Computed values

Y3Cu2Zn4 (001) in No. 12, 22.7 Å thin film; r2SCAN meta-GGA; vacuum work function: 3.1 eV
ordered Cd0.25Hg0.75Se0.25S0.75 in No. 160; Stillinger-Weber (force field); transverse wave speed c_T in a polycrystalline solid: 1.915 km/s; Debye temperature (elastic): 216.0 K
WMoSSe3 in Pm; PET-MAD-S 1.6+D3(BJ) (machine-learned potential); V/N: 20 Å³/atom
MoSnS4 in No. 59; HSE06 hybrid DFT; electronic DOS in a window of about ±0.4 eV centered on the Fermi energy: 0.236 states/eV per atom
GdV6Sn6 in No. 191, Bi atom occupying a Sn lattice site (Bi_Sn) (6-fold site), on 1 of 18 sublattice sites; GGA-PBEsol; electronic DOS in a window of about ±0.4 eV centered on the Fermi energy: 0.674 states/eV per atom; electron spin polarization in an energy window around E_F: -6.42 %; net spin magnetization integrated over the cell: 20.69 μB; maximum local spin moment: 7.039 μB
Cd5S4Se in I-4, neutral S vacancy, 30-atom cell, from the pure elements; r2SCAN meta-GGA; energy of formation: 3.1 eV
Sr2GeO4 (strontium orthogermanate) in No. 14, P atom occupying an O lattice site (PO) (site 1 of 4), on 1 of 16 sublattice sites; r2SCAN meta-GGA; substitution energy: 5.8 eV
OsRuP4 (110) in No. 10, 12.6 Å thin film; vdW-DF-cx; vacuum work function: 5.0 eV
ordered Hg0.4Zn0.6S in No. 8, Ga atom occupying a Zn lattice site (GaZn) (site 3 of 3), on 1 of 9 sublattice sites; PET-MAD-S 1.6 (machine-learned potential); substitution energy: 0.5 eV
Mg3AgIn12 in P4/mmm; PET-MAD-S 1.6 (machine-learned potential); heat of formation: 0.0 eV atom⁻¹
14H-PbI2 in P3m1, sheet, 1 layer; rVV10; ionization energy: 6.5 eV
Cd2ZnSSe2 in No. 36, Cu atom occupying a Zn lattice site (CuZn), on 1 of 6 sublattice sites; MACE-MPA-0 (machine-learned potential); substitution energy: 1.1 eV
Cu2MnSiS4 in Pmn21, neutral Si-on-Cu antisite, 32-atom cell, from the pure elements; MS-PBEl (remark: doubtful: it includes the strain energy of another functional's geometry); energy of formation: 2.5 eV
MnV3Cr3Ru in No. 47; SevenNet-l3i5 (machine-learned potential) (remark: doubtful: the cell and its end members may not have kept one structure); ΔH_mix relative to V4Cr3Ru (Pmmm) and Mn4Cr3Ru (Pmmm): 9.230 meV atom⁻¹
Si7C5 in No. 6; GGA-PBEsol; electronic DOS in a window of about ±0.4 eV centered on the Fermi energy: 0.166 states/eV per atom
AlGeTe3, neutral Te vacancy (VTe) in a sheet, 40 atoms per supercell, pure elements as reference; MACE-MPA-0+D3(BJ) (machine-learned potential); energy of formation: 0.7 eV
SrRu2GeP in I4mm; rev-vdW-DF2; electronic DOS in a window of about ±0.4 eV centered on the Fermi energy: 0.454 states/eV per atom
Sr3Ti2SnO9 in P-3m1, neutral Ti-on-Sr antisite (site 1 of 2), 30-atom cell; HSE06 hybrid DFT; net spin magnetization integrated over the cell: 2 μB; maximum local spin moment: 1.448 μB
CrMn2Ga in P4/mmm; r2SCAN meta-GGA (remark: doubtful); electronic DOS in a window of about ±0.2 eV centered on the Fermi energy: 0.536 states/eV per atom; avg. Fermi velocity v_F: 3.777 10⁵ m/s; electron spin polarization in an energy window around E_F: -19.83 %; maximum local spin moment: 3.810 μB
Mg2Zn5STe6 in No. 160, neutral Te vacancy (VTe) (site 1 of 6), 42 atoms per supercell, pure elements as reference; GGA-PBEsol; energy of formation: 2.6 eV
Sr2PtAuN in No. 123, neutral N vacancy (VN), 30 atoms per supercell, pure elements as reference; HSE06 hybrid DFT (remark: doubtful: it includes the strain energy of another functional's geometry); energy of formation: 1.3 eV
Ca8Ga2Si (100) in No. 12, 8.5 Å thin film; GGA-PBEsol; electronic DOS in a window of about ±0.2 eV centered on the Fermi energy: 0.973 states/eV per atom
PdSnSe4 in C2/m, As substituting for Se (next to 2 Pd and 1 Sn), 1 in 24; rVV10; substitution energy: 0.7 eV
Hf2TaSe6 in No. 148; HSE06+D3(BJ); electronic DOS in a window of about ±0.2 eV centered on the Fermi energy: 0.341 states/eV per atom